Formula & Space group & Functional & Remark & Total magnetic moment per atom [μB per atom] \\
\hline
PtSc2TcO6 & Cmmm & r²SCAN & - & 0.0 \\
Ni21Ge2B6 & Fm-3m & r²SCAN & - & 0.0 \\
cubic double perovskite Pb2CdWO6 & - & r²SCAN & - & 0.0 \\
V2OBr2 & No. 139 & r²SCAN+U & - & 0.0 \\
Ca3La2Ge3 & No. 63 & r²SCAN & - & 0.0 \\
LiSmS2 & No. 164 & vdW-DF-cx & 4f moments left out & 0.0 \\
ScTi2H4 & No. 227 & GGA-PBEsol & - & 0.1 \\
AgMnTe2 & No. 122 & r²SCAN & - & 1.0 \\
VMoS2Br2 & Imm2 & r²SCAN+D4 & - & 0.2 \\
CsMgBr3 & No. 194 & r²SCAN+rVV10 & - & 0.0 \\
B2 LuZn & Pm-3m & r²SCAN & - & 0.0 \\
CsPO3 & Pnma & r²SCAN & - & 0.0 \\